Calculated properties

An O atom (bonded to 1 In and 2 Zn; 3.91 Å from the defect) at interstitial H (charge -1; as H on metal; nearest metals In at 1.8 Å, Ga at 1.9 Å, In at 2.8 Å, In at 3.0 Å and In at 3.2 Å) in amorphous indium gallium zinc oxide with an atomic ratio of In:Ga:Zn = 3:1:1 was studied in r2SCAN meta-GGA (remark: not checked against measurements; a learned potential made the glass; usually not the lowest form at this charge; without the cell's charged background, about 0.2 eV higher per unit of positive charge; with the core hole its sign may differ), where its initial-state O 1s binding-energy shift (relative to its element's mean in the defect-free film) equals -0.13 eV and its initial-state O 1s binding-energy shift (relative to the same atom without the defect) equals -0.09 eV. Within r2SCAN on HSE06 geometries, fluorine at an interstitial site (Fᵢ) in ZnGaInO₄ (P2/m) (spin-1/2 centre with charge 0 and pseudo-Cs symmetry, Ga/Zn row-ordered structure) is found to have a net spin on all the F atoms of 0.03 electrons, a net spin on all the Ga atoms of -0.02 electrons, a net spin on all the In atoms of 0.00 electrons, a net spin on all the O atoms of 0.97 electrons and a net spin on all the Zn atoms of 0.02 electrons. the aqueous cleavage of the Ge-S bond of Ge(OH)3-SGeH3 (a cluster model of sulfur-passivated germanium) by HF with H3O⁺ (3 further explicit waters, etchant at 1 mol/L, its parts already together, associative path) was studied in PBE0-D3(BJ)/SMD//B3LYP-D4 (remark: this method missed its lab check), where its Gibbs energy barrier at 25 °C (largest rise from the reactants or any minimum reached first) equals 66.4 kJ/mol and its log10 of the Eyring rate per bond in s⁻¹ (25 °C, 1 mol/L of preassociated etchant) equals 1.2. H loss from CH₃CHCH₂* to give CH₃CHCH* and H* on the N-terminated (10-11) facet of epsilon-TaN was studied in rev-vdW-DF2 (remark: not checked against measurements), where its reaction energy (each species adsorbed separately) equals -0.53 eV. Within PBEsol ΔSCF on r2SCAN+rVV10 geometries, a Si atom (in C8H20N2Si; bonded to 2 N, and to 2 Ru of the surface) of reacted SiH2(NEt2)2 (split into C8H20N2Si (on Ru) and 2 × H (on Ru)) on clean Ru(0001) surface (at a coverage of 0.63/nm²) (remark: not checked against measurements; other products may be lower) is found to have a core-level Si 2p3/2 binding-energy shift (relative to Si bonded to 2 H and 2 N in gaseous SiH2(NEt2)2, after adding the adsorbate-free surface's work function) of -0.60 eV. Within HSE06 on r2SCAN+rVV10 geometries, Te-substituted Pca2₁ Hf₀.₅Zr₀.₅O₂, 6.25% of cation sites (unstressed, a single quasi-random Hf₁₅Zr₁₅Te₂O₆₄ supercell, uniform P reversal in which polar and spacer layers trade places) (remark: not checked against measurements; may be too low, as this method's own top may lie elsewhere; another path to the same state is lower) is found to have a switching barrier of 47.0 meV per formula unit. Within r2SCAN+rVV10, wurtzite-type AlN with magnesium substituted on 25% and tantalum on 12.5% of the cation sites ((0001) epitaxial film, 0% biaxial strain, alloy modeled by one Al₃₀Mg₁₂Ta₆N₄₈ SQS) is found to have an effective coordination number of Al of 3.9, a mean bond length of Al of 1.897 Å, an effective coordination number of Ta of 3.9, a mean bond length of Ta of 1.947 Å, an effective coordination number of Mg of 3.9 and a mean bond length of Mg of 2.042 Å. The reaction O-[C4H12NSi]* + Hf(NMe2)4 → O-Hf(NMe2)3* + [C4H12NSi]NMe2 (Hf(NMe2)4 = tetrakis(dimethylamido)hafnium) at a full inhibitor layer of bis(dimethylamino)dimethylsilane (bound by SiMe2(NMe2)2 + H* → SiC4H12N* + C2H7N; 1.8 per nm²), less one molecule per cell, on a-Al₂O₃ (7.2 OH/nm²) (simulation cell cross-section 1.11 nm²) was studied in rev-vdW-DF2//r2SCAN+rVV10 (remark: not checked against measurements; one patch of a glass that a learned potential made; the slab has a lower form), where its reaction energy (from the separated reactants to the adsorbed products) equals 0.14 eV and its reaction energy (from the separated reactants to the separated products) equals -0.03 eV. Within HSE06 ΔSCF on r2SCAN geometries, an In atom (with a share of the trapped electrons; neighbours O at 2.14, 2.21 and 2.30 Å; nearest metal Zn at 2.83 Å; 2.73 Å from the defect) at interstitial H (charge -1; as a hydroxyl; nearest metals Zn at 2.5 Å, Zn at 2.5 Å, Zn at 2.6 Å, In at 2.7 Å and In at 2.7 Å) in amorphous In-Ga-Zn oxide (In:Ga:Zn = 2:1:3) (remark: not checked against measurements; a learned potential made the glass; metals trap two of the electrons, and in HSE06 such forms are almost never as stable as charge +1; includes a lasting rearrangement of the glass; without the cell's charged background, about 0.2 eV higher per unit of positive charge) is found to have a core-level In 3d binding-energy shift (relative to its element's mean in the defect-free film) of -0.43 eV. MeCHO adsorbed on bare TiN(100) (molecular adsorption, coverage 0.86 nm⁻²) was studied in rev-vdW-DF2 (remark: the same calculation in r2SCAN+rVV10 missed its lab check), where its adsorption energy (negative if bound) equals -1.05 eV. Within B3LYP-D4/C-PCM, the first TS of the aqueous Si(OSiH₃)₂(OH)-OH + HF reaction (Si-O bond breaking, cluster model of SiO₂) (3 further explicit waters, etchant at 1 mol/L, associative path; at this point: Si-F forms and H transfer) is found to have a Si-O distance (bond to the leaving group) of 1.667 Å, a magnitude of the imaginary frequency of 166 cm-1, a Si-F distance (forming bond) of 2.109 Å and an angle between the forming bond and the bond to the leaving group of 82 degrees. Within CCSD(T)//ωB97X-D3(BJ), the gas-phase dissociative ionization e⁻ + CHCl → CCl + H⁺ + 2 e⁻ (remark: a ground state's spin is unsure; spin-contaminated) is found to have a thermochemical threshold energy at 0 K of 16.90 eV.